LaMnO4 (I41/amd), at 600 K
functional: r²SCAN+U
frequency below which heat is carried in 100 nm grains (50%): 67 cm-1
frequency below which heat is carried in 100 nm grains (90%): 178 cm-1